Calculated properties

Sr2As2O7 (space group C2/m) | DFT-r2SCAN | E_form: -2.2 eV/atom
LiZn2GaSe4 (space group I-42m) | r2SCAN+rVV10 | E_form: -0.9 eV/atom